Calculated properties

r2SCAN+rVV10 run on KTl2NbS4 in Pmn21 finished: 3p orbital population per K atom (occupied states) = 6.0, normalized first moment of the occupied K 3p projected density of states about the VBM = -13.05 eV, 6s orbital population per Tl atom (occupied states) = 1.8, normalized first moment of the occupied Tl 6s projected density of states about the VBM = -4.08 eV, 6p orbital population per Tl atom (occupied states) = 1.0, 4d orbital population per Nb atom (occupied states) = 3.8
r2SCAN+rVV10 run on CaS4SnSr2 in P2/m finished: dNN(Ca–S) = 2.89 angstrom, dNN(Sn–S) = 2.93 angstrom, dNN(Sr–S) = 2.96 angstrom
r2SCAN run on Hf3Zn11 in Immm finished: enthalpy of formation = -0.21 eV per atom
r2SCAN run on AgInLa in Imm2 finished: mean atoms-in-molecules (AIM) charge on La = 1.44 e, mean atoms-in-molecules (AIM) charge on Ag = -0.82 e, mean atoms-in-molecules (AIM) charge on In = -0.62 e